We ran r²SCAN+U+rVV10 on MnSb2F12 (P-1) and found that its rms displacement of F along the a axis at 298 K is 0.145 Å, its b-axis RMS displacement of F at 298 K is 0.144 Å and its F c-axis RMS displacement at 298 K is 0.146 Å. We ran r²SCAN on LiY2Ti2O5S2 (Immm) and found that its rms displacement of Ti along the a axis at 298 K is 0.062 Å, its b-axis RMS displacement of Ti at 298 K is 0.056 Å, its Ti c-axis RMS displacement at 298 K is 0.067 Å, its rms displacement of O along the a axis at 298 K is 0.086 Å, its b-axis RMS displacement of O at 298 K is 0.073 Å and its O c-axis RMS displacement at 298 K is 0.082 Å. When stannite Cu2ZnGeTe4 is calculated with r²SCAN+rVV10, the Cu c-axis RMS displacement at 298 K is 0.129 Å, the rms thermal displacement of Cu atoms normal to the c axis at 298 K is 0.124 Å, the Zn c-axis RMS displacement at 298 K is 0.123 Å, the rms thermal displacement of Zn atoms normal to the c axis at 298 K is 0.121 Å, the Ge c-axis RMS displacement at 298 K is 0.099 Å and the rms thermal displacement of Ge atoms normal to the c axis at 298 K is 0.101 Å. We ran r²SCAN+rVV10 on ordered MgTe0.2Se0.8 (I-4m2) and found that its Mg c-axis RMS displacement at 298 K is 0.127 Å, its rms thermal displacement of Mg atoms normal to the c axis at 298 K is 0.125 Å, its Te c-axis RMS displacement at 298 K is 0.120 Å, its rms thermal displacement of Te atoms normal to the c axis at 298 K is 0.123 Å, its Se c-axis RMS displacement at 298 K is 0.118 Å and its rms thermal displacement of Se atoms normal to the c axis at 298 K is 0.113 Å. When Rb2ScSi4O10F (I4/m) is calculated with r²SCAN, the O c-axis RMS displacement at 298 K is 0.112 Å, the rms thermal displacement of O atoms normal to the c axis at 298 K is 0.107 Å, the F c-axis RMS displacement at 298 K is 0.072 Å and the rms thermal displacement of F atoms normal to the c axis at 298 K is 0.143 Å. When RbEr2Cu3S5 (Cmcm) is calculated with r²SCAN, the rms displacement of Rb along the a axis at 298 K is 0.127 Å, the b-axis RMS displacement of Rb at 298 K is 0.117 Å, the Rb c-axis RMS displacement at 298 K is 0.115 Å, the rms displacement of Er along the a axis at 298 K is 0.080 Å, the b-axis RMS displacement of Er at 298 K is 0.091 Å and the Er c-axis RMS displacement at 298 K is 0.079 Å. We ran r²SCAN on NdMg12 (I4/mmm) and found that its Nd c-axis RMS displacement at 298 K is 0.105 Å, its rms thermal displacement of Nd atoms normal to the c axis at 298 K is 0.102 Å, its Mg c-axis RMS displacement at 298 K is 0.124 Å and its rms thermal displacement of Mg atoms normal to the c axis at 298 K is 0.118 Å. We ran r²SCAN+rVV10 on RbSeH (P2_1/m) and found that its rms displacement of Se along the a axis at 298 K is 0.199 Å, its b-axis RMS displacement of Se at 298 K is 0.191 Å and its Se c-axis RMS displacement at 298 K is 0.189 Å.